DFT results

Compound & Space group & Functional & Remark & Result & measured \\
\hline
molybdenum ferrite & Cm, No. 8 & r²SCAN & - & max. atomic moment 3.50 Bohr magnetons; magnetization 0.00 T; min(E_non-FM) − EFM -86 meV per magnetic atom & Fe2MoO4 (inverse spinel, Fd-3m): saturation moment per atom 0.0257 μB (0 K) \\
Ni5O6 & C2/m & r2SCAN+U & the magnetic order is undecided & max. atomic moment 1.66 Bohr magnetons; magnetization 0.22 T; min(E_non-FM) − EFM -46 meV per magnetic atom & - \\
Zr2CoP & P2_1/m, No. 11 & r²SCAN & - & max. atomic moment 0.85 Bohr magnetons; magnetization 0.00 T; abs(P(EF)) 0.00 %; min(E_non-FM) − EFM -13 meV per magnetic atom & - \\
Ca12RuV7O32 & P1, No. 1 & r²SCAN & the magnetic order is undecided & max. atomic moment 0.46 Bohr magnetons; magnetization 0.02 T; min(E_non-FM) − EFM 0.0 meV per magnetic atom & - \\